DFT results

Q: What does DFT-PBEsol give for the (110) Zr6N5 surface (C2/m) (13.9 Å film)?
A: The N(E) within ~0.2 eV of EF is 0.445 states/eV per atom.

Task: estimate the DFT-PBEsol result for the (100) VPt3 surface (P21/m) (9.4 Å film).
Answer: N(E) within ~0.2 eV of EF 0.981 states/eV per atom

Q: What does TASK give for a slab model of the (001) surface of cesium borohydride (about 14 Å thick (on the ordered crystal's own axes), with Br for the outermost H)?
A: The N(E) within ~0.2 eV of EF is 0.088 states/eV per atom.

Task: estimate the DFT-HSE06 result for the (11-20) TiV2C2 surface (R-3m) (10.3 Å film).
Answer: N(E) within ~0.2 eV of EF 0.338 states/eV per atom

Task: estimate the DFT-r2SCAN result for the (010) Fe2Zr3Si4 surface (C2/m) (7.8 Å film).
Answer: N(E) within ~0.2 eV of EF 0.491 states/eV per atom, spin polarization P close to the Fermi level -9.07 % and maximum local spin moment 2.678 μ_B

Q: What does DFT-PBEsol give for the (001) surface of Ta2Mn (I4/mmm) (9.7 Å film)?
A: The N(E) within ~0.2 eV of EF is 1.115 states/eV per atom.

Task: estimate the DFT-PBEsol result for a slab model of the (110) surface of PtAg (about 8 Å thick ({100} on the underlying cubic axes), with Cu for the outermost Ag).
Answer: N(E) within ~0.2 eV of EF 0.782 states/eV per atom

Q: What does DFT-r2SCAN give for the (110) rutile molybdenum dioxide surface (P42/mnm) (10.4 Å film)?
A: The N(E) within ~0.2 eV of EF is 0.396 states/eV per atom.

Task: estimate the DFT-HSE06 result for the (10-10) surface of LaCuIn (P-62m) (19.3 Å film).
Answer: N(E) within ~0.2 eV of EF 0.597 states/eV per atom

Q: What does DFT-HSE06 give for a slab model of the (10-10) surface of Mg2Ir3Sb (about 8 Å thick (on the ordered crystal's own axes), with In for the outermost Mg)?
A: The N(E) within ~0.2 eV of EF is 0.241 states/eV per atom.

Task: estimate the DFT-PBEsol result for a (0001) film of NbAu4 (about 12 Å thick ({111} on the underlying cubic axes), with Hg for the outermost Au).
Answer: N(E) within ~0.2 eV of EF 0.604 states/eV per atom

Task: estimate the DFT-HSE06 result for the (11-20) Ir2CoZn surface (R3m) (5.4 Å film).
Answer: N(E) within ~0.2 eV of EF 0.395 states/eV per atom, spin polarization P close to the Fermi level -25.58 % and maximum local spin moment 2.327 μ_B

Q: What does TM give for HfPtCuIn (F-43m)?
A: The N(E) within ~0.2 eV of EF is 0.366 states/eV per atom and the Fermi-surface average of vF is 4.598 10⁵ m/s.

Q: What does DFT-HSE06 give for the (001) surface of Ni8InSn2 (Immm) (16.4 Å film)?
A: The N(E) within ~0.2 eV of EF is 0.492 states/eV per atom.

Task: estimate the DFT (LDA) result for a slab model of the (100) surface of YbRu2Si2 (about 8 Å thick, with Au for the outermost Ru).
Answer: N(E) within ~0.2 eV of EF 0.543 states/eV per atom

Q: What does DFT (LDA) give for a slab model of the (111) surface of AuGa2 (about 10 Å thick, with Zn for the outermost Ga)?
A: The N(E) within ~0.2 eV of EF is 0.369 states/eV per atom.

Q: What does DFT (LDA) give for an atomically thin sheet of SnAsSe3 (R3m) (2 layers)?
A: The N(E) within ~0.2 eV of EF is 0.509 states/eV per atom.

Q: What does HISS give for the (0001) surface of MgPd4Sn2 (R-3m) (21.7 Å film)?
A: The N(E) within ~0.2 eV of EF is 0.342 states/eV per atom.

Task: estimate the DFT (LDA) result for the (001) surface of YNi2Zn4 (P42/mnm) (10.1 Å film).
Answer: N(E) within ~0.2 eV of EF 0.572 states/eV per atom

Task: estimate the vdW-DF-cx result for an atomically thin sheet of TaMo2S6 (Cm) (2 layers).
Answer: N(E) within ~0.2 eV of EF 0.315 states/eV per atom

Q: What does HISS+SOC give for NbSiSe (P4/nmm)?
A: The N(E) within ~0.2 eV of EF is 0.290 states/eV per atom.

Q: What does DFT-r2SCAN give for the (100) La2Sb surface (I4/mmm) (4.6 Å film)?
A: The N(E) within ~0.2 eV of EF is 1.766 states/eV per atom.

Q: What does optB88-vdW give for the (010) surface of Ta2Pd (Fmmm) (12.8 Å film)?
A: The N(E) within ~0.2 eV of EF is 0.840 states/eV per atom.

Task: estimate the DFT (LDA) result for the (110) TiIrO4 surface (I41md) (6.9 Å film).
Answer: N(E) within ~0.2 eV of EF 0.635 states/eV per atom